{"formula": "Sr₂Pt", "sg": "No. 166", "xc": "DFT (r2SCAN)", "energy of formation [eV per atom]": -0.68}
{"formula": "MgIrAgIn", "sg": "No. 111", "xc": "MACE-MPA-0 (machine-learned potential)", "energy of formation [eV per atom]": -0.20}
{"formula": "MgTaIr₂", "sg": "No. 225", "xc": "hybrid DFT (HSE06)", "remark": "doubtful: it includes the strain energy of another functional's geometry", "energy of formation [eV per atom]": -0.69}
{"formula": "Cu₂Te₃", "sg": "No. 166", "xc": "PET-OMat-S (machine-learned potential)", "remark": "doubtful: it includes the strain energy of another functional's geometry", "energy of formation [eV per atom]": 0.02}
{"formula": "ordered Mg₂SeI₁.₅Br₀.₅", "sg": "No. 8", "xc": "PET-OMat-S+D3(BJ) (machine-learned potential)", "energy of formation [eV per atom]": -1.38}
{"formula": "SrW₂S₆", "sg": "No. 12", "xc": "DFT (r2SCAN)", "energy of formation [eV per atom]": -0.96}
{"formula": "Ag₂CuInS₄", "sg": "No. 39", "xc": "DFT (r2SCAN)", "energy of formation [eV per atom]": -0.31}
{"formula": "Y6WS12", "sg": "R-3", "xc": "r²SCAN+rVV10", "remark": "doubtful: it includes the strain energy of another functional's geometry", "energy of formation [eV per atom]": -2.00}
{"formula": "IrNi5Cu4", "sg": "P4/mmm", "xc": "PET-OMat-S (machine-learned potential)", "energy of formation [eV per atom]": 0.04}
{"formula": "Ge₃SSe₃Te₂", "sg": "No. 156", "xc": "DFT (LDA)", "remark": "doubtful: it includes the strain energy of another functional's geometry", "energy of formation [eV per atom]": -0.10}
{"formula": "Ni₂InSn₂", "sg": "No. 156", "xc": "rSCAN", "remark": "doubtful: it includes the strain energy of another functional's geometry", "energy of formation [eV per atom]": -0.08}
{"formula": "Zr₂N", "sg": "No. 141", "xc": "DFT-PBEsol", "energy of formation [eV per atom]": -1.40}